| Compound | Symmetry | Functional | Remark | Mixing energy relative to YPtSn and YPtGe in the F4̄3m structure [meV/atom] |
|---|---|---|---|---|
| Y4Pt4Sn3Ge | P-43m | DFT (LDA) | doubtful: it includes the strain energy of another functional's geometry | 9.343 |
| tetragonal Y₂Pt₂SnGe (yttrium platinum tin germanide) | #115 | DFT (LDA) | doubtful: it includes the strain energy of another functional's geometry | 12.77 |